Computed values

Within PBEsol, SnInAu2Sb2 (space group No. 160) is found to have a volume of 24.9 Å³ per atom. Within PBEsol, Sc2Sr2O5 (space group No. 12) (P = 2.5 GPa) is found to have an ε(0) of 16.4. CdAs2 (space group No. 98) ((110)-plane biaxial strain: -3%) was studied in HSE06, where its lattice strain perpendicular to the (110) planes equals 1.807 %. Within HSE12, Sn3GeS2Se6 (space group P3m1) (+1.2% uniaxial strain along [1-100]) is found to have a calculated VBM–CBM gap of 0.81 eV. Sc3HgGa2 (space group P4/mmm) was studied in PET-OMAD-S (machine-learned potential), where its formation energy per atom equals -0.61 eV per atom. L12 AgPt3 (under uniaxial strain of +0.8% in the [001] direction) was studied in v2-sregTM (remark: doubtful), where its average DOS within approximately ±0.2 eV of the Fermi level equals 0.920 states/eV per atom. ZnCu2GeTe2S2 (space group No. 42) was studied in BEEF-vdW, where its average DOS within approximately ±0.4 eV of the Fermi level equals 0.202 states/eV per atom and its enthalpy of mixing ΔH_mix from the I-42m end members Cu2ZnGeTe4 and Cu2ZnGeS4 equals 58.01 meV/atom. Within r2SCAN+rVV10, AlIr2Mo (space group No. 123) (remark: doubtful: it includes the strain energy of another functional's geometry) is found to have a formation energy per atom of -0.69 eV per atom. AuCu2SbSe4 (space group No. 121) was studied in PET-OMat-S (machine-learned potential), where its formation energy per atom equals -0.12 eV per atom. MnKCsF2Cl4 (space group No. 119) was studied in rMS-RPBEl, where its formation energy per atom equals -1.82 eV per atom. Within r²SCAN, Au4AgSr2Sb3 (space group No. 115) is found to have a formation energy per atom of -0.57 eV per atom. Sc3Tl2InSe6 (space group C2/m) was studied in HSE06 (remark: doubtful: it includes the strain energy of another functional's geometry), where its formation energy per atom equals -1.41 eV per atom.